Computed values

With rev-vdW-DF2, we obtain for ScGe2SbTe5 (P3m1) a volume of 29.2 Å³/atom.